Simulation summary

protolytic cleavage of a ligand from In(CH3)3 by (CH3)2NNH2 yielding In(CH3N(CH3)NH)(CH3)2 and CH4 in the gas phase
functional: ωB97M-V//ωB97X-D3(BJ)
remark: this method missed its lab check on activation energies
activation enthalpy at 298 K relative to the separated reactants on the singlet surface: 60.9 kJ mol⁻¹

gas-phase reaction InCl2(O2CH) → InCl2 + O2CH
functional: a collision-limit estimate on CCSD(T)//PBE0-D3(BJ)
remark: not checked against measurements; a large T1 diagnostic; the program warned about an electronic state
maximum possible log10 k∞ at 200 °C, k∞ in s⁻¹: -25.0
maximum possible log10 k∞ at 300 °C, k∞ in s⁻¹: -17.2
maximum possible log10 k∞ at 400 °C, k∞ in s⁻¹: -11.7

4H-SiC (P63mc), Mg on Si's site next to Mg on Si's site, on the hexagonal site of Si and the quasi-cubic site of Si, net spin 5 μB at charge +1 and 4 μB at charge 0, in a metastable form at charge 0
functional: r2SCAN meta-GGA
remark: the spin is unsure; one charge would lose its carrier to a band; such values missed their lab check
reorganisation energy λ for q = +1, starting at the q = 0 equilibrium geometry: 0.15 eV
electron–phonon coupling strength (Huang–Rhys factor) in charge state +1, from the geometry of charge state 0: 1.9
ħΩ (charge +1, +1/0 configuration coordinate): 55 meV
reorganisation energy λ for q = 0, starting at the q = +1 equilibrium geometry: 0.15 eV
electron–phonon coupling strength (Huang–Rhys factor) in charge state 0, from the geometry of charge state +1: 1.8
ħΩ (charge 0, +1/0 configuration coordinate): 55 meV

C (#227), substitutional S (S$_{C}$), charge -1, spin 1/2, about C2v symmetry, nucleus: C with 4 C at 1.52 to 1.55 Å, 2.54 Å from the atom with the most spin, mean of 2 alike
functional: HSE06 hybrid DFT
remark: probably depends on the cell's size
¹³C hyperfine A-tensor eigenvalue closest to zero: 24.4 MHz
¹³C hyperfine tensor eigenvalue with the second-largest absolute value: 24.9 MHz
largest-magnitude principal value of the ¹³C hyperfine tensor: 26.6 MHz
core polarisation term of the ¹³C isotropic HFCC: 1.22 MHz

α-Al2O3 (R-3c), Mg on Al's site next to interstitial Cu, charge -1, spin 1/2, about C3 symmetry, nucleus: O with 4 Al at 1.92 to 2.05 Å and 1 Cu at 2.18 Å, 3.9 Å from the atom with the most spin, mean of 3 alike
functional: HSE06 hybrid DFT
remark: this charge is never the stable one
smallest-magnitude principal value of the ¹⁷O hyperfine tensor: -5.80 MHz
intermediate-magnitude principal value of the ¹⁷O hyperfine tensor: -6.15 MHz
¹⁷O HFC principal value A$_{ii}$ (greatest in magnitude): -8.42 MHz
A$_{iso}$^core(¹⁷O): 0.03 MHz

amorphous InGaZnO4, reaction In-O + NH3 → In-NH2 + H-O of one molecule with one In-O bond, at one 2.12 Å bond picked for a low transition state, with the attacked In bonded to 6 O, and the leaving O to 1 Zn and 2 In at angles of 116° and 138° to the bond
functional: r2SCAN+rVV10
remark: a learned potential made the glass
theoretical HOMO–LUMO gap at Γ of the initial molecule-free cell: 1.32 eV
theoretical E$_{g}$(Γ) of the cell in the reactant complex: 1.55 eV
theoretical E$_{g}$ (Γ point, TS): 1.43 eV
theoretical band gap E$_{g}$ of the simulation cell (Γ point, product): 1.39 eV

aqueous Ge(OGeH$_{3}$)$_{2}$(OH)-OGeH$_{3}$ + HF$_{2}$⁻ reaction (Ge–O cleavage, GeO$_{2}$ cluster model), 3 further explicit waters, etchant at 1 mol/L, associative path
functional: LC-ωPBE-D3(BJ)/SMD//B3LYP-D4
remark: this method missed its lab check
Gibbs free energy of the reactant complex relative to the separated reactants at 25 °C: 19.9 kJ mol⁻¹
Gibbs energy of activation Δ‡G for TS1 measured from the isolated reactants (formation of the Ge-F bond, 25 °C): 44.6 kJ mol⁻¹
Gibbs free energy of the first intermediate (adduct) relative to the separated reactants at 25 °C: 25.8 kJ mol⁻¹
Gibbs free energy change from the separated reactants to the second intermediate, an adduct, at 25 °C: 26.0 kJ mol⁻¹
ΔG of the product complex vs. separated reactants (25 °C): 7.6 kJ mol⁻¹

AlAs (#216), recoil event initiated on the arsenic sublattice, bonded to 4 Al, 144-atom cell at 0 K, kicked about 3° off [110], 33° from pointing at a bonded neighbour, on a line that passes 0.2 Å from the As atom 4.0 Å ahead, one trajectory after a recoil of 32.6 eV
functional: PBEsol on r2SCAN geometries
remark: not checked against measurements
total formation energy of the relaxed residual defects: 4.95 eV

NiSi$_{2}$ (#225), Ni-site Ti (Ti$_{Ni}$)
functional: r2SCAN meta-GGA
q$_{Bader}$(Ti): 1.14 e
local magnetic moment on Ti: 0 μ_B
shortest Ti-Si interatomic distance: 2.47 angstrom

monoclinic ZrO2(010) between TiN(001) electrodes, added O atom (bonded to 5 Ti at 2.09 to 2.33 Å; in the electrode's outer plane) at O on N's site (in the electrode's outer plane) in a stack
functional: r2SCAN ΔSCF
remark: atoms' shifts narrowly missed their lab check; one small model of the interface; the stack has a lower, rebuilt form; the stack's own moments are left out; the oxide's binding energies are probably too high
O 1s core-electron binding energy (CEBE) from the Fermi level, with one-line calibration to experiment: 530.71 eV

H interstitial in amorphous In-Al-Zn-O (In:Al:Zn = 3:1:2), mean over sites
functional: HSE06 (relaxed in HSE06)
remark: a learned potential made the glass; not checked against measurements; in r2SCAN it would probably ionise first at some sites; a larger cell would probably lower r2SCAN's barrier at most sites
lowest activation energy for one-step transfer of H from metal to oxygen forming OH, charge -1: 1.15 eV

tetragonal HfO$_{2}$:Si,Ti (P42/nmc, 3.12% Si and 3.12% Ti relative to all cations), stress-free, one quasi-random Hf30SiTiO64 cell
functional: r2SCAN+rVV10
remark: the tetragonal cell is distorted, and is tetragonal only on average
mean bond length at O sites: 2.089 angstrom

SrTiO$_{3}$ in the perovskite structure with 6 Nd and 6 Al substituting for Sr and Ti, respectively, per 8 f.u., one quasi-random cell, stress-free, space group Amm2
functional: r2SCAN+rVV10
remark: not checked against measurements
average distance from Sr to its bonded neighbors: 2.666 angstrom
shortest Sr–ligand distance: 2.455 angstrom
CN_eff(Sr): 10.5
largest Sr displacement magnitude u$_{max}$ from ideal positions: 0.11 angstrom
average distance from Nd to its bonded neighbors: 2.580 angstrom
shortest Nd–ligand distance: 2.389 angstrom

clean Si(100)-p(2×2) asymmetric-dimer surface after addition of 10.2 Cl/nm², one impact of a neutral 15 eV Ar atom, incident along the normal, on a line that passes 1.55 Å from Cl 0.7 Å below the top and 1.81 Å from Cl 1.9 Å below the top, slab at 0 K, at the moment of the greatest force on the projectile
functional: PBEsol on r2SCAN geometries
remark: not checked against measurements; one trajectory, not a mean
potential energy V (zero for the slab at rest with the projectile far away): 3.49 eV

zinc-blende CdTe, Cd-site Mo (Mo$_{Cd}$), net spin 3 μB at charge +1 and 4 μB at charge 0
functional: HSE06 hybrid DFT
remark: such energies were too low in their lab check
E$_{em}$^vert (e⁻ capture, initial q = +1): 0.33 eV
E$_{opt}$ (vertical), electron photoionization to the conduction band from charge 0: 0.94 eV
vertical emission energy for radiative capture of a hole by the defect in charge state 0: 0.57 eV
vertical photoionization energy for hole emission from charge state +1: 1.18 eV

CF$_{2}$ adsorbed on bare tetragonal SrTiO$_{3}$(001) with SrO termination, coverage 0.83 per nm², intact
functional: RPBE-D3//r2SCAN+rVV10
remark: not checked against measurements; partly dissociated, with a bond stretched by over 18%; the real surface's reconstruction is left out; at best metastable, as a reacted form is lower in r2SCAN+rVV10
energy of adsorption, negative when adsorption is favorable: -2.76 eV

bixbyite Y$_{2}$O$_{3}$, Y-site Zr (Zr$_{Y}$), charge 0, spin 1/2, on the Y site with 6 O at a mean 2.28 Å, about C3 symmetry, nucleus: Zr with 6 O at 2.17 to 2.25 Å, part of the defect and with the most spin
functional: HSE06 hybrid DFT
remark: not checked against measurements
⁹¹Zr quadrupole coupling constant C$_{Q}$: -28.7 MHz
nuclear quadrupole coupling asymmetry η: 0.00

polar orthorhombic (Pca21) ZrO2 with Sc on 6.25% of the cation sites and H on 3.12% of the anion sites, stress-free, one quasi-random Zr30Sc2O62H2 cell, uniform polarization reversal through the tetragonal structure
functional: r2SCAN+rVV10
mean anion displacement relative to the cations: 0.565 angstrom
path-averaged effective charge of an anion: -1.90 e

a-Si$_{2}$N$_{2}$O carrying 1.7 NH$_{2}$, 3.4 OH and 3.4 NH groups per square nanometre, O atom (bonded to C and Hf; accepting an H bond from N; one of 4 alike) of intact adsorbed Hf(OMe)4, coverage 0.85 per nm²
functional: PBEsol ΔSCF on r2SCAN+rVV10 geometries
remark: not checked against measurements; one small patch, and a learned potential made the glass; the surface is metastable, as it has a lower form
O 1s BE shift (ref. O bound to C and Hf in Hf(OMe)4 vapor): -0.67 eV

ordered In$_{0.25}$Al$_{0.75}$As (#215), Al-site Na (Na$_{Al}$), an ordered alloy, with the pure elements as reservoirs
functional: HSE06 hybrid DFT
remark: not converged with the cell's size; not checked against measurements
ΔE$_{f}$(q = -1) with the Fermi energy at the VBM: 3.55 eV

amorphous Ga2O3, 11 O atoms (those within 4 Å of the defect) at an O vacancy (charge +2; the missing O was bonded to 3 Ga; nearest metals Ga at 1.8 Å, Ga at 2.1 Å, Ga at 2.4 Å, Ga at 2.8 Å and Ga at 3.3 Å)
functional: r2SCAN meta-GGA
remark: not checked against measurements; a learned potential made the glass; the structure isn't a minimum in HSE06; includes a lasting rearrangement of the glass; without the cell's charged background, about 0.2 eV higher per unit of positive charge
average O 1s XPS binding-energy shift (initial-state approximation, referenced to the same atoms without the defect): 0.28 eV

zinc-blende InP (#216), In-site Si next to a P-on-In antisite (Si$_{In}$–P$_{In}$), in its lowest form at each charge
functional: HSE06 hybrid DFT
change in defect formation energy at -1.5% volumetric strain under hydrostatic deformation, charge state +1, Fermi level at the VBM: -171 meV
change in defect formation energy at +1.5% volumetric strain under hydrostatic deformation, charge state +1, Fermi level at the VBM: 158 meV
change in defect formation energy at -2% biaxial strain in the (001) plane, most favorable orientation, charge state +1, Fermi level at the VBM: -247 meV
change in defect formation energy at +2% biaxial strain in the (001) plane, most favorable orientation, charge state +1, Fermi level at the VBM: 158 meV
E$_{form}$(ε = -1%) − E$_{form}$(ε = 0), uniaxial σ ∥ [110], q = +1, E$_{F}$ = E$_{V}$, lowest-energy orientation: -58 meV
E$_{form}$(ε = +1%) − E$_{form}$(ε = 0), uniaxial σ ∥ [110], q = +1, E$_{F}$ = E$_{V}$, lowest-energy orientation: -50 meV

AlN(10$\bar{1}$0) surface without adsorbates, recoil ejection of Al from the surface, kick along the outward normal to the Al atom, which has 4 Al-N bonds to the surface and lies 0.76 Å below the highest atom, 0.93 nm² cell at 0 K
functional: PBEsol on r2SCAN geometries
remark: not checked against measurements
single-point removal energy of neutral Al with no geometry optimization: 14.04 eV

PdSi (#62), free-standing (001) nanofilm (thickness 1.84 nm), 24 atomic layers, both faces Si-terminated and cut 0.73 Å above the next Pd layer
functional: PBEsol on rescaled r2SCAN geometries
remark: this method missed its lab check on elements' work functions
electron work function: 4.66 eV

zircon (ZrSiO$_{4}$), H interstitial next to Si-site Al (H$_{i}$–Al$_{Si}$), charge 0, C1 symmetry, local vibrational mode: the 4th highest of 4, mostly of atoms other than the defect's H, in a phonon gap
functional: r2SCAN meta-GGA
remark: its lab check passed, but had no case like this; may lie within the host's longitudinal optical band
wave number within the harmonic approximation: 710 1/cm
harmonic wavenumber with deuterium substituted for the hydrogen atom of the defect: 702 1/cm

gaseous MnCl3, name: manganese trichloride
functional: r2SCAN-D4//ωB97X-D3(BJ)
remark: not checked against measurements; this method's vertical and adiabatic electronic energies are in an impossible order, so at least one is poor
VIE: 10.35 eV
adiabatic ionisation energy to the rearranged cation: 10.91 eV

an O vacancy near the interface of amorphous HfO2 on amorphous In2O3, 2.0 Å into the amorphous HfO2 from interface 1, at a site bonded to 3 Hf + 1 In
functional: HSE06 hybrid DFT
remark: one site in one model; one charge is only metastable; a lower state of another sort isn't counted; not converged with the cell's size; a lower structure may be missing; this method missed its lab check; includes rebonding
mass-weighted atomic displacement on charge capture or emission, ΔQ (+2/0): 9.6 amu^½ Å

reaction Ir(EtCp)(chd)* + O* → Ir(cyclo[C(CHCH3)CHCHCHCH])(chd)* + OH* on Ir(111) precovered with 5.0 O per nm², 1.61 nm² cell, chd: 1,3-cyclohexadiene
functional: harmonic transition-state theory on optB88-vdW//rev-vdW-DF2
remark: the same calculation in rev-vdW-DF2 missed its lab check on clean surfaces' barriers; an adsorbed state may be short-lived; may be too fast, as any rise to the separated fragments isn't counted
log10 k$_{fwd}$ (s⁻¹ per site, unit coverages) at 200 °C: 1.8
log10 k$_{fwd}$ (s⁻¹ per site, unit coverages) at 300 °C: 3.8
log10 k$_{fwd}$ (s⁻¹ per site, unit coverages) at 400 °C: 5.2

zinc-blende GaAs (F-43m), Te on As's site next to a vacancy of Ga, charge -1, spin 1/2, about Cs symmetry, nucleus: Ga with 4 As at 2.45 to 2.48 Å, 2.45 Å from the atom with the most spin, mean of 2 alike
functional: HSE06 hybrid DFT
remark: sensitive to the k-mesh; the isotropic part lacks core polarization
⁶⁹Ga principal hyperfine coupling constant (smallest in magnitude): -27.4 MHz
⁶⁹Ga principal hyperfine coupling constant (second largest in magnitude): -43.9 MHz
⁶⁹Ga principal hyperfine coupling constant (largest in magnitude): -47.5 MHz

surface step BH$_{3}$* + F* → BH$_{2}$* + HF* on an Ru(0001) slab carrying 11.8 preadsorbed F atoms per nm², 1.02 nm² cell
functional: harmonic transition-state theory on RPBE//rev-vdW-DF2
remark: an adsorbed state may be short-lived; only an estimate, as no saddle converged
log10 of the site-normalized backward rate constant in s⁻¹ at unit coverages, 300 °C: -11.3

amorphous ternary oxide containing gallium and zinc in a mole ratio of 1 to 1, O atom (bonded to 3 Ga; 2.73 Å from the defect) at interstitial H (charge -1; as H on metal; nearest metals Ga at 1.6 Å, Zn at 1.7 Å, Zn at 2.7 Å, Ga at 2.7 Å and Ga at 3.2 Å)
functional: LAK on r2SCAN geometries
remark: such values missed their lab check; a learned potential made the glass; usually not the lowest form at this charge; includes a lasting rearrangement of the glass
electric quadrupole coupling constant C_Q of the O-17 nucleus: 4.92 MHz

zincite (ZnO), Zn-site Ir (Ir$_{Zn}$), net spin 1 μB at charge +2 and 2 μB at charge +1
functional: HSE06 + one-dimensional multiphonon theory
remark: depends on where the coupling is taken; such values missed their lab check badly, and real capture can be far faster
hole-capture cross section of the +1 charge state at 300 K, direct multiphonon process: 3.9e-18 cm²
hole-capture cross section of the +1 charge state at 150 K, direct multiphonon process: 2.9e-19 cm²
hole-capture cross section of the +1 charge state at 450 K, direct multiphonon process: 1.4e-17 cm²
hole capture coefficient C$_{p}$ at 300 K by direct multiphonon capture, initial charge state +1: 3.4e-11 cm³/s
activation energy of the hole capture cross section near 300 K for charge state +1: 0.09 eV